formula	case	functional	remark	Arrhenius activation energy at 250 °C, relative to the adsorbed state [eV]	log10 k_fwd (k_fwd in s⁻¹, adsorbed reactant) at 250 °C	base-10 logarithm of the reverse rate coefficient in s⁻¹ at 250 °C	log10 of the reaction probability at 250 °C
amorphous SiO₂ surface bearing 4.1 OH groups per nm²	reaction O-H* + Si(nPr)(OMe)3 → O-Si(nPr)(OMe)2* + MeOH (Si(nPr)(OMe)3 = trimethoxy(propyl)silane), 1.45 nm² cell, gas at 10 Pa	transition-state theory on optB88-vdW//r²SCAN+rVV10	r2SCAN+rVV10 missed its lab check on sticking probabilities; one patch of a glass that a learned potential made; the slab has a lower form	1.38	-1.3	0.9	-6.5